Computed values

- gallium on the arsenic site near the Al2O3/In0.5Ga0.5As(110) interface, 0.7 Å into the In0.5Ga0.5As from interface 1, the upper (110) face of In0.5Ga0.5As against Al2O3, at a site bonded to 1 Al + 2 Ga + 1 In: DFT-HSE06 (remark: one site in one model; shallow levels aren't counted; includes a wider rearrangement of the stack) stable charge with the Fermi level at the VBM of In0.5Ga0.5As 1 e, stable charge with the Fermi level at the CBM of In0.5Ga0.5As 0.00 e